Simulation summary

When an O atom (neighbours Zn at 1.91 Å (which has 4 O), In at 2.10 Å (5 O), Zn at 2.10 Å (4 O), In at 2.22 Å (5 O)) in underdense amorphous InGaZnO4 of density 5.24 g/cm³ (defect-free, melt-quenched sample 4, broadened by 1 eV, energy scale aligned to the experimental peak of ZnO) is calculated with r²SCAN with a full core hole (remark: such values missed their lab check; a learned potential made the glass), the O K-edge XANES onset energy at σ = 0.25 Mb is 531.96 eV, the center of mass of the O K-edge XAS spectrum between 528 and 548 eV is 538.51 eV, the O K-edge XANES peak energy (peak 1 of 3) is 533.7 eV, the E_peak (O K-edge XAS, 2nd of 3 peaks) is 536.7 eV and the position of the 3rd of 3 oxygen K-edge X-ray absorption peaks is 544.2 eV.